Calculated properties

| Formula | System | Method | Remark | Result |
|---|---|---|---|---|
| pristine Ta-terminated θ-TaN (0001) surface | ordered monolayer of the phosphonic acid C12H27O3P (R-PO(OH)2 → RPO3H* + ½ H2, R = dodecyl), molecules packed at 4.48 per nm², 1 to a cell | BEEF-vdW on rev-vdW-DF2 geometries | not checked against measurements | WF of the uncoated surface 5.26 eV |
| amorphous GaZnO_x (Ga/Zn = 1/2) | O atom (bonded to 1 Ga and 2 Zn at 1.82 to 1.92 Å), undefected host, quenched structure no. 4 | r2SCAN with semicore states | such values missed their lab check; a learned potential made the glass | C_Q (e²qQ/h) of ¹⁷O 5.65 MHz |
| bare, unpassivated (100) MgO | C atom (bonded to O and Mo; one of 5 alike) of intact adsorbed Mo(CO)6, adsorbate coverage of 0.71 per nm² | r2SCAN+rVV10 | a bond of the surface opens | bonded C–O distance 1.16 Å; bonded C–Mo distance 2.01 Å; height h above the top non-H atom of the adsorbate-free slab 2.7 Å |
| β-Si3N4(0001) slab capped with 6.0 OH/nm² and 6.0 NH/nm² | etch step (*N)2(*NH)Si(OH) + H2O(g) + H2O(g) → (*N)2Si(OH)2···*NH2 + H2O(g) (H2O adding across the Si-N back bond (to *NH), with a second H2O as the proton's relay), 1.50 nm² slab model | rev-vdW-DF2//r2SCAN+rVV10 | r2SCAN+rVV10 missed its lab check on barriers; a higher saddle may lie on the way; the surface is metastable, as it has a lower form | activation energy E_a with respect to the adsorbed reactant state 2.80 eV; ΔE_TS vs. isolated reactants 1.61 eV; backward barrier from the surface-bound products 1.16 eV |
| gas-phase oxidative addition Rh(EtCp)(CO) + HBr → RhH(EtCp)Br(CO) | - | ωB97X-D3(BJ) | - | Rh Hirshfeld charge (product) 0.31 e |
| GaAs(110) surface with every topmost Ga capped by one OH and every topmost As by one H | surface O atom (bonded to Ga, and to Zn of the adsorbate; 0.1 Å above the adsorbate-free surface's top heavy atom) beside the adsorbed product of the step O-H* + ZnEt2 → O-ZnEt* + C2H6, adsorbate coverage of 0.74 per nm² | HSE06 ΔSCF on r2SCAN+rVV10 geometries | its lab check passed, but had no case like this; the surface is metastable, as it has a lower form; the product may have lower forms | O 1s core ionization energy (relative to the vacuum level of the surface with no adsorbate, calibrated using one experimental peak) 533.71 eV |
| interstitial F at the coincidence interface of B20 CoSi(001) with Ru(0001) | most stable interstitial site, one solute atom per 0.96 nm², matched at 5:15 surface cells, rotated by 11.6°, Ru strained by 2.5% and -1.4% | DFT (r2SCAN) | not checked against measurements; an idealized interface, with no sites tried inside the Ru; r2SCAN probably overstates its magnetism; may not be fully relaxed; the host has moments that may be an artifact; the interface was relaxed in a higher electronic state | segregation energy, E_seg, with the solute at an interstitial site in bulk CoSi as reference (negative for attraction) -2.83 eV |
| zinc blende Si0.5Ge0.5 | Cu dopant on a Si site (CuSi), atomically ordered alloy, net magnetization 1 μB/cell (q = 0), 0 μB/cell (q = -1) | HISS | the spin is unsure; a lower electronic state was found; the carrier changes its orbital on the way; from an extrapolated curve; such barriers missed their lab check, and real ones can be far lower | E_b,p (classical, CC diagram, q = -1 before capture) 0.30 eV |
| a free-standing (010) film of 6 cation layers cut from antipolar orthorhombic (Pbca) Hf0.5Zr0.5O2 | indexed on a 10.0 × 5.2 × 5.1 Å cell, Hf and Zr in alternate planes, at +3% biaxial strain, bare | one-shot HSE06 on r2SCAN+rVV10 orbitals and geometries | not checked against measurements; it may have no barrier to the lower form; only metastable; the k-mesh can miss a band edge | depth of the conduction band minimum below the higher of the two surface vacuum levels 3.57 eV |
| MoOCl4 adsorbed on Mo(110) precovered with 10.7 CO per nm² | 1.12 nm² cell | rev-vdW-DF2 | this method missed its lab check on clean surfaces; a pose with a barely broken bond is lower; an adsorbed state may be short-lived; it may split as it lands; it binds differently on the clean surface | ΔΔE_ads vs. clean surface (positive = weaker binding) 5.73 eV |
| α-AlF3(01-12) with one added AlF3 unit | reaction Al(OiPr)3* → Al(OiPr)3(g) at the added Al atom (originally bonded to 5 F), 1.92 nm² cell | r2SCAN+rVV10 | not checked against measurements | desorption energy of the volatile etch product 4.95 eV |
| dissociation of adsorbed SiH3N(CH3)2 into adsorbed SiH2N(CH3)2 and adsorbed H on the Si-terminated (111) surface of CoSi2 precovered with 3.4 ethylcyclopentadienyl (EtCp) per nm² | lateral cell area: 1.49 nm² | harmonic transition-state theory on r2SCAN+rVV10//rev-vdW-DF2 | the same calculation in rev-vdW-DF2 missed its lab check on clean surfaces' barriers; the layer has a lower arrangement that the search missed; the barrier may be too high, as the path starts above the reactants' lowest state; may be too fast, as any rise to the separated fragments isn't counted | lg(k_fwd/s⁻¹) at 200 °C -7.5; lg(k_fwd/s⁻¹) at 300 °C -4.4; lg(k_fwd/s⁻¹) at 400 °C -2.3; log10 of the reactive sticking coefficient at 300 °C, neglecting site blocking by the layer -17.3 |